First-principles data

r²SCAN run on In atom dissolved interstitially in amorphous Al2O3, q = +2, ensemble mean over amorphous models, lowest-energy site in each (remark: a learned potential made the glass) finished: net atomic charge of In from Bader analysis = 1.38 e, total magnetic moment = 1 μ_B
r²SCAN run on tetragonal MoSi2 (I4/mmm, tetragonal), unsupported 1.81-nm-thick nanosheet with (110) faces, made, 8 layers of atoms, upper face decorated with ordered hydrogen adatoms at an areal density of 5.6 nm⁻² finished: perpendicular offset Δz of H above the highest-lying atom of the film = 1.69 Å, minimum distance between adsorbed H and its nearest Mo neighbor = 1.74 Å
r²SCAN run on cubic Y2O3 (Ia-3, cubic), hydrogen at an interstitial site (H_i), in the q = +1 charge state (remark: such values missed their lab check) finished: initial-state shift in O 1s core-electron binding energy (ΔCEBE) from its perfect-crystal value, for a single atom 1.0 Å from the defect center = 2.08 eV, initial-state shift in O 1s core-electron binding energy (ΔCEBE) from its perfect-crystal value, for a single atom 1.9 Å from the defect center = 0.53 eV, O 1s binding-energy shift from the defect-free crystal in the initial-state approximation (average of 2 atoms 2.8 Å from the defect center) = 0.30 eV, initial-state shift in O 1s core-electron binding energy (ΔCEBE) from its perfect-crystal value, for a single atom 3.0 Å from the defect center = 0.26 eV, initial-state shift in O 1s core-electron binding energy (ΔCEBE) from its perfect-crystal value, for a single atom 3.4 Å from the defect center = 0.21 eV, initial-state shift in O 1s core-electron binding energy (ΔCEBE) from its perfect-crystal value, for a single atom 3.6 Å from the defect center = 0.27 eV
r2SCAN+rVV10 run on EtOH adsorbed on bare AlN(10-10), coverage 1.08 per nm², reacted: split into C2H5O (on Al) and H (on N), 1 O-H bond opened (remark: not checked against measurements; other products may be lower) finished: energy of reactive adsorption from the gas phase, negative for exothermic adsorption = -3.30 eV
HSE06 ΔSCF on r2SCAN+rVV10 geometries run on clean Si(100)-p(2×2) with buckled dimers, C atom (bonded to 3 F and C; one of 2 alike) of intact adsorbed hexafluoroacetylacetone (enol), adsorption density 0.85 nm⁻² (remark: its lab check passed, but had no case like this; less sure, as electrons probably drifted into a level that the hole pulls down) finished: C 1s binding energy (referenced to the vacuum level of the adsorbate-free surface, calibrated to one measured line) = 297.44 eV
r2SCAN ΔSCF run on low-density a-InGaZnO4 (ρ = 5.53 g/cm³), Ga atom (neighbours O at 1.83, 1.87, 1.88 and 2.34 Å; H at 1.69 Å; nearest metal Ga at 2.93 Å; 1.69 Å from the defect) at an O vacancy holding one H (charge +1; as H on metal; the missing O was bonded to 1 In, 1 Ga and 2 Zn; nearest metals Ga at 1.9 Å, Zn at 2.0 Å, In at 2.3 Å, Zn at 2.6 Å and Ga at 3.5 Å) (remark: not checked against measurements; a learned potential made the glass; without the cell's charged background, about 0.2 eV higher per unit of positive charge) finished: Ga 2p chemical shift in binding energy, referenced to the average of all Ga sites in the defect-free film = 0.38 eV
r2SCAN-D4//ωB97X-D3(BJ) run on MoOCl4 + HI → Mo(OH)Cl4I (addition, gas phase) (remark: not checked against measurements) finished: activation enthalpy ΔH‡ at 298 K for the singlet pathway from isolated reactants = 87.0 kJ/mol
optB88-vdW//r2SCAN+rVV10 run on amorphous Si3N4 with 4.3 NH2 and 4.3 NH per nm², methoxo(methyl)bis(methylcyclopentadienyl)hafnium adsorbed, 1.16 nm² cell (remark: not checked against measurements; one patch of a glass that a learned potential made; the slab has a lower form) finished: adsorption energy for molecular (undissociated) adsorption, negative if favourable = -1.24 eV
transition-state theory on rev-vdW-DF2//r2SCAN+rVV10 run on pristine W(110), reaction Hf(NMe2)4 → Hf(NMe2)3* + NMe2* (Hf(NMe2)4 = tetrakis(dimethylamido)hafnium) at a full inhibitor layer of iodoethane (bound by EtI → C2H4* + I* + ½ H2; 2.7 per nm²), less one molecule per cell,, 1.48 nm² supercell, gas pressure 10 Pa (remark: not checked against measurements; from a constrained structure, not a true saddle; the inhibitors move aside, over an unknown barrier; the reference layer relaxed to a lower form; with estimated vibrations) finished: decadic logarithm of the rate coefficient in s⁻¹ for reaction out of the adsorbed state at 250 °C = -0.4
PBE0-D3(BJ) run on gaseous Ti(NiPr2)4 finished: total dipole moment = 0.09 D, HOMO level = -5.56 eV, calculated E_LUMO − E_HOMO = 4.90 eV, zero-point energy (ZPE) = 2057.2 kJ/mol, standard entropy S° at 298 K = 912 J/(mol K), strongest infrared absorption peak, harmonic wavenumber = 3120 1/cm
r2SCAN ΔSCF run on non-crystalline Ga-Zn oxide of metal composition Ga:Zn = 1:2, Zn atom (with a share of the trapped electrons; neighbours O at 2.08, 2.10, 2.14 and 2.20 Å; nearest metal Zn at 2.52 Å; 4.44 Å from the defect) at interstitial H (charge -1; as a hydroxyl; nearest metals Ga at 2.4 Å, Zn at 2.5 Å, Zn at 2.5 Å, Zn at 2.6 Å and Zn at 3.0 Å) (remark: not checked against measurements; a learned potential made the glass; it may ionize in a larger cell; metals trap two of the electrons, and in HSE06 such forms are almost never as stable as charge +1; without the cell's charged background, about 0.2 eV higher per unit of positive charge) finished: Zn 2p chemical shift in binding energy, referenced to the average of all Zn sites in the defect-free film = -0.43 eV
r2SCAN ΔSCF on r2SCAN+rVV10 geometries run on gaseous methylaluminium (AlMe), C atom (bonded to 3 H and Al), free molecule (remark: its lab check passed, but lacked some of these elements) finished: C 1s ionization potential (IP, relative to vacuum, aligned to one experimental line) = 289.38 eV, XPS chemical shift of C 1s vs. C bonded to 4 H in CH4(g) = -1.46 eV, initial-state component of the C 1s binding energy shift with respect to C coordinated by 4 H atoms in gaseous CH4 = -0.49 eV, C 1s core-level shift minus its initial-state part, relative to C bonded to 4 H in gas-phase CH4 = -0.97 eV
ωB97M-V//ωB97X-D3(BJ) run on the gas-phase dissociation MoCl2Br2⁻ → MoClBr2 + Cl⁻ (remark: not checked against measurements) finished: 0 K dissociation energy = 2.76 eV
PBEsol on r2SCAN geometries run on orthorhombic NiGe (Pnma, orthorhombic), slip along [010] on the (001) plane, cut between planes with d = 1.00 Å, axes chosen so that c > a > b (remark: not checked against measurements) finished: unstable stacking-fault energy, also relaxed sideways = 1160 mJ/m²
rev-vdW-DF2 run on adlayer of dmap on Si-terminated NiSi2(111), 1.15 nm² cell, dmap: 1-dimethylamino-2-propoxide (remark: not checked against measurements; the surface itself rearranges; a forced packing, past saturation) finished: integral formation energy per adsorbate at 6.1 nm⁻² coverage, vs. CH4(g), H2O(g), NH3(g) and H2(g) = 4.94 eV
PBEsol on r2SCAN geometries run on tetragonal WSi2 (I4/mmm, tetragonal), substitutional lithium impurity at the tungsten site (Li_W) (remark: not checked against measurements; may not be converged with the cell's size) finished: heat of solution of lithium (references: bulk Li and bulk W) = 2.16 eV